{"compound": "AlPO₄(0001) [P3₁21] on a CaPtF₆(011̄2) [R3̄] substrate", "method": "r2SCAN+rVV10", "W_sep [J/m²]": 1.27, "shortest film–substrate distance [Å]": 1.67, "potential step due to the interface dipole [eV]": 1.82}
{"compound": "I4/mmm BaO2(001) on Ibam SiS2(010)", "method": "r2SCAN+rVV10", "W_sep [J/m²]": 0.300, "shortest film–substrate distance [Å]": 3.40, "potential step due to the interface dipole [eV]": 0.0330}
{"compound": "Fd-3m HfMo2(111) on P63/mmc Ti(0001), fit 3", "method": "r2SCAN+rVV10", "W_sep [J/m²]": 5.36, "shortest film–substrate distance [Å]": 2.60, "contact potential difference [eV]": 0.127}
{"compound": "P4/mmm TaRu(101) on Fd-3m YIr2(110)", "method": "r2SCAN+rVV10", "W_sep [J/m²]": 4.54, "shortest film–substrate distance [Å]": 2.49, "contact potential difference [eV]": 0.0585}
{"compound": "Fm-3m Mg2Sn(110) on Fm-3m BaTe(100)", "method": "r2SCAN+rVV10", "W_sep [J/m²]": 0.460, "shortest film–substrate distance [Å]": 2.94, "potential step due to the interface dipole [eV]": 1.10}
{"compound": "Fm-3m TbAs(100) on C2/m TiO(20-1)", "method": "r2SCAN+rVV10", "W_sep [J/m²]": 1.52, "shortest film–substrate distance [Å]": 2.40, "contact potential difference [eV]": 1.19}
{"compound": "TiN(100) [Fm3̄m] on an InSbS₃(001) [Pnma] substrate", "method": "r2SCAN+rVV10", "remark": "this method failed a lab check: work of separation", "W_sep [J/m²]": 0.639}
{"compound": "ScPt(110) [Pm3̄m] on a TiO₂(110) [P4₂/mnm] substrate", "method": "r2SCAN+rVV10", "remark": "this method failed a lab check: work of separation", "W_sep [J/m²]": 1.89}
{"compound": "Na₂Te(110) [Fm3̄m] on a GaAs(110) [F4̄3m] substrate", "method": "r2SCAN+rVV10", "W_sep [J/m²]": 0.439, "shortest film–substrate distance [Å]": 2.81, "potential step due to the interface dipole [eV]": -1.21}
{"compound": "Si₃N₄(101̄0) [P31c] on a BN(110) [F4̄3m] substrate", "method": "r2SCAN+rVV10", "W_sep [J/m²]": 1.41, "shortest film–substrate distance [Å]": 1.49, "potential step due to the interface dipole [eV]": 0.756}
{"compound": "Co₂FeSi(110) [Fm3̄m] on an Ag(110) [Fm3̄m] substrate", "method": "r2SCAN+rVV10", "W_sep [J/m²]": 2.56, "shortest film–substrate distance [Å]": 2.63, "contact potential difference [eV]": 0.591}
{"compound": "Li₃NbO₄(100) [I4̄3m] on a Ba₃TiS₅(001) [I4/mcm] substrate", "method": "r2SCAN+rVV10", "W_sep [J/m²]": 0.659, "shortest film–substrate distance [Å]": 2.43, "potential step due to the interface dipole [eV]": 0.549}